DFT results

HSE06 hybrid DFT predicts that Pt8Te in I4/mmm (remark: doubtful: it includes the strain energy of another functional's geometry) has a heat of formation of 0.0 eV atom⁻¹. HSE06 hybrid DFT gives a Cs₄BeP₂(11-20) slab in R-3m (6.0 Å thin film) a calculated bandgap of 0.9 eV. r2SCAN meta-GGA predicts that a Ga-for-Cd substitution in ordered Cd₀.₂Zn₀.₈O in I-4m2 (1/5 substitution) has a unit-cell parameter a of 3.284 Å, a lattice parameter c of 23.10 Å, an average distance from the dopant site to its 4 nearest neighbors of 1.879 Å and a volume change per atom of -1.008 %. DFT (PBEsol) gives a Ga₅AlP₄As₂(010) slab in Cm (17.5 Å thin film) an ionization potential (IP) of 5.2 eV.